GGA-PBEsol predicts that an atomically thin sheet of Al4SSe2Te (+4% in-plane uniaxial strain perpendicular to the shortest lattice vector, other dimensions fixed) has a calculated band gap Eg of 1.40 eV. r²SCAN gives BeSiZr [#194] (-1.5% equibiaxial strain in (10-10)) (remark: without LO-TO splitting) a highest-frequency Γ mode without LO–TO splitting of 694 cm-1.